r²SCAN+U run on BiTi7Si8O28 (#5) (remark: the magnetic order is undecided) finished: largest atomic magnetic moment = 0.74 Bohr magnetons
r²SCAN+rVV10 run on MnZr3Se8 (#166) finished: largest atomic magnetic moment = 3.40 Bohr magnetons, saturation magnetisation μ_0M_s = 0.12 T, spin polarization ratio at the Fermi energy (absolute value) = 51 %, energy by which FM order is favored over the best competing order = 6 meV per magnetic atom
r²SCAN+rVV10 run on FeRh2Se4 (C2/m) finished: largest atomic magnetic moment = 3.21 Bohr magnetons, saturation magnetisation μ_0M_s = 0.00 T, spin polarization ratio at the Fermi energy (absolute value) = 0.00 %, energy by which FM order is favored over the best competing order = -55 meV per magnetic atom
r²SCAN+rVV10 run on CsCeZnTe3 (#63) (remark: the magnetic order is undecided) finished: largest atomic magnetic moment = 1.05 Bohr magnetons, saturation magnetisation μ_0M_s = 0.00 T
r²SCAN+U run on RaMn23F48 (#1) finished: largest atomic magnetic moment = 4.30 Bohr magnetons, saturation magnetisation μ_0M_s = 0.06 T, energy by which FM order is favored over the best competing order = -16.8 meV per magnetic atom
DFT-r2SCAN run on Li3Nb6O11 (#164) (remark: the magnetic order is undecided) finished: largest atomic magnetic moment = 0.17 Bohr magnetons, saturation magnetisation μ_0M_s = 0.15 T, spin polarization ratio at the Fermi energy (absolute value) = 95 %, energy by which FM order is favored over the best competing order = 0.0 meV per magnetic atom
DFT-r2SCAN run on Sc6Ni16Si7 (Fm-3m) (remark: the magnetic order is undecided) finished: largest atomic magnetic moment = 0.04 Bohr magnetons, saturation magnetisation μ_0M_s = 0.03 T, spin polarization ratio at the Fermi energy (absolute value) = 3 %, energy by which FM order is favored over the best competing order = 2.6 meV per magnetic atom
r²SCAN+rVV10 run on U8CuSb8Te7 (I4mm) finished: largest atomic magnetic moment = 2.68 Bohr magnetons, saturation magnetisation μ_0M_s = 0.38 T, spin polarization ratio at the Fermi energy (absolute value) = 70 %, energy by which FM order is favored over the best competing order = 14 meV per magnetic atom